Computed values

Task: estimate the LAK result for orthorhombic AgCdVO4 (space group Pnma, #62) (uniaxial strain ε = -2.4% along [001]).
Answer: conduction-band effective mass 0.96 m₀